DFT results

## Sn2Cu2Pd in P-6m2, hexagonal
DFT (PBEsol) results
C33: 227.8 GPa
C44: 25.27 GPa
VRH Poisson's ratio: 0.371
aggregate compressional wave velocity VP: 4.164 km s⁻¹
transverse sound velocity vt of the polycrystalline aggregate: 1.886 km s⁻¹
Debye temperature (elastic): 243.0 K

## PtIrCaSi2 in I-4m2, tetragonal
hybrid DFT (HSE06) results
C33: 255.2 GPa
C44: 95.81 GPa
VRH Poisson's ratio: 0.234
aggregate compressional wave velocity VP: 5.458 km s⁻¹
transverse sound velocity vt of the polycrystalline aggregate: 3.218 km s⁻¹
Debye temperature (elastic): 415.8 K

## MoW3NbC5 in P3m1, trigonal
DFT (PBEsol) results
C33: 902.9 GPa
C44: 244.3 GPa
VRH Poisson's ratio: 0.237
aggregate compressional wave velocity VP: 7.365 km s⁻¹
transverse sound velocity vt of the polycrystalline aggregate: 4.324 km s⁻¹
Debye temperature (elastic): 652.8 K

## SnGaMg4 in P4/mmm, tetragonal
DFT (PBEsol) results
C33: 76.81 GPa
C44: 30.72 GPa
VRH Poisson's ratio: 0.243
aggregate compressional wave velocity VP: 4.917 km s⁻¹
transverse sound velocity vt of the polycrystalline aggregate: 2.864 km s⁻¹
Debye temperature (elastic): 328.4 K

## Ru2LaGeSi in I4mm, tetragonal
DFT (PBEsol) results
C33: 183.5 GPa
C44: 69.10 GPa
unscreened plasma energy averaged over polarisation directions: 4.215 eV
basal-plane Drude plasma energy ħω_p: 3.339 eV
Drude plasma frequency for light polarized along c: 5.567 eV
mean ρ0 × λ over crystal directions: 15.70 10⁻¹⁶ Ω m²

## ScLaCa2 in P4mm, tetragonal
DFT (PBEsol) results
C33: 33.18 GPa
C44: 20.52 GPa
unscreened plasma energy averaged over polarisation directions: 1.880 eV
basal-plane Drude plasma energy ħω_p: 1.888 eV
Drude plasma frequency for light polarized along c: 1.864 eV
mean ρ0 × λ over crystal directions: 36.79 10⁻¹⁶ Ω m²

## Cu3Ru2 in I4/mmm, tetragonal
DFT (PBEsol) results
C33: 254.2 GPa
C44: 118.6 GPa
unscreened plasma energy averaged over polarisation directions: 6.382 eV
basal-plane Drude plasma energy ħω_p: 7.484 eV
Drude plasma frequency for light polarized along c: 3.187 eV
mean ρ0 × λ over crystal directions: 5.746 10⁻¹⁶ Ω m²

## LiZr5 in P4/mmm, tetragonal
hybrid DFT (HSE06) results
C33: 56.42 GPa
C44: 47.14 GPa
VRH Poisson's ratio: 0.257
aggregate compressional wave velocity VP: 4.262 km s⁻¹
transverse sound velocity vt of the polycrystalline aggregate: 2.439 km s⁻¹
Debye temperature (elastic): 285.9 K

## Al3AuCa3Ge2 in P-62m, hexagonal
DFT (PBEsol) results
C33: 151.1 GPa
C44: 67.32 GPa
VRH Poisson's ratio: 0.179
aggregate compressional wave velocity VP: 5.406 km s⁻¹
transverse sound velocity vt of the polycrystalline aggregate: 3.379 km s⁻¹
Debye temperature (elastic): 406.7 K

## Pt2LaSrP2 in P-3m1, trigonal
hybrid DFT (HSE06) results
C33: 141.0 GPa
C44: 40.51 GPa
VRH Poisson's ratio: 0.314
aggregate compressional wave velocity VP: 4.307 km s⁻¹
transverse sound velocity vt of the polycrystalline aggregate: 2.242 km s⁻¹
Debye temperature (elastic): 268.8 K

## ZrHfCS in R3m, rhombohedral
DFT (PBEsol) results
C33: 350.2 GPa
C44: 154.6 GPa
VRH Poisson's ratio: 0.211
aggregate compressional wave velocity VP: 6.398 km s⁻¹
transverse sound velocity vt of the polycrystalline aggregate: 3.873 km s⁻¹
Debye temperature (elastic): 519.8 K

## TlHI2 in I4/mcm, tetragonal
DFT (PBEsol) results
C33: 16.15 GPa
C44: 5.94 GPa
highest zone-center phonon frequency of the computed cell: 850.0 cm^-1
VRH Poisson's ratio: 0.315
aggregate compressional wave velocity VP: 2.044 km s⁻¹
transverse sound velocity vt of the polycrystalline aggregate: 1.063 km s⁻¹